interstitial H near the Al2O3/Al0.25Ga0.75N(0001) interface, 3.8 Å from interface 1 into the amorphous Al2O3 layer, Ga-polar Al0.25Ga0.75N(0001) in contact with a-Al2O3, +1 charge state bonded to 1 O, -1 charge state bonded to 2 Al / TASK (remark: one site in one model; a metastable level in HSE06; the same calculation in HSE06 missed its lab check) / thermodynamic charge transition level ε(0/-1) referenced to the Al0.25Ga0.75N valence band maximum 0.70 eV
N(Si)2 dangling-bond defect near the interfaces of Si3N4 with the polar faces of Al0.25Ga0.75N, 3.4 Å into amorphous Si3N4 from interface 2 (N face, (000-1), of Al0.25Ga0.75N) / HSE (remark: one site in one model; the defect moves or rebonds away from this site; this method missed its lab check) / thermodynamic charge transition level ε(+1/0) referenced to the Al0.25Ga0.75N valence band maximum 1.45 eV / E_CBM(Al0.25Ga0.75N) − ε(+1/0) 2.27 eV / thermodynamic transition level ε(+1/0) relative to the valence band maximum of amorphous Si3N4 0.82 eV / energy from the +1/0 transition level up to the amorphous Si3N4 CBM 3.62 eV